RbBa₂Hf₂TaO₉ (space group Cmcm, orthorhombic) / r²SCAN / volume: 15 Å3/atom
Cs₂MgI₄ (space group I4/mmm, tetragonal) / r²SCAN+rVV10 / volume: 45 Å3/atom
Sr₂NiF₆ (space group Pbca, orthorhombic) / r²SCAN+U+rVV10 / volume: 13 Å3/atom
LiAlTeSe (space group Pna2₁, orthorhombic) / r²SCAN+rVV10 / volume: 26 Å3/atom